Computed values

ordered Cd3P0.5As1.5 (space group R-3m, rhombohedral); LDA; mean atomic volume: 23.9 Å³/atom
CrTiZr2N4 (space group P2/m, monoclinic); PBEsol (remark: doubtful: it includes the strain energy of another functional's geometry); formation energy from the elements: -1.53 eV per atom
In2AsBi (space group P-4m2, tetragonal); vdW-DF; N(E) within ~0.2 eV of E_F: 0.497 states/eV per atom; average Fermi velocity: 8.554 10⁵ m/s
Al7Pt (space group Pmmm, orthorhombic); PBEsol; N(E) within ~0.2 eV of E_F: 0.334 states/eV per atom
SnSe (stannous selenide), 2D sheet, in-plane strain: +4.8%, biaxial; r2SCAN; ionisation energy: 5.16 eV
ordered Ge0.75Si0.25 (space group R3m, rhombohedral); PET-OMat-S (machine-learned potential); mean atomic volume: 22.9 Å³/atom
Nb3TaAs2P2 (space group Cm, monoclinic), +1.6% strain along the [100] axis, no transverse cell relaxation; PBE; average nearest-neighbor distance: 2.574 angstrom; min. Nb–1NN distance: 2.550 angstrom; distance from niobium to the furthest atom in its first coordination sphere: 2.654 angstrom
CuGaC (space group F-43m); BLYP; N(E) within ~0.2 eV of E_F: 0.102 states/eV per atom
ordered W0.5Mo0.5C (space group Pmm2, orthorhombic); PBE; N(E) within ~0.2 eV of E_F: 0.191 states/eV per atom; average Fermi velocity: 4.931 10⁵ m/s
MnHgSe2 (space group R3m, rhombohedral); PW91; magnetic moment: 1.25 μ_B/atom
ScTaO4 (space group P-4m2), on the lattice of YTaO4; PBEsol; computed bandgap: 2.52 eV
Sc2GaAlO6 (space group Cm), -3% uniaxial strain along [010]; r2SCAN; distance from scandium to the furthest atom in its first coordination sphere: 2.226 angstrom; average lateral strain: 0.627 %